Simulation summary

zircon-type hafnium(IV) silicate, pair made of silicon on the hafnium site and silicon on the hafnium site, charge 0, atom: O with 2 Si at 1.64 to 1.69 Å, 1.7 Å from the defect | r²SCAN | net Bader charge on O in the ground state: -1.60 e | Bader charge difference Δq of O (defective minus pristine crystal): -0.12 e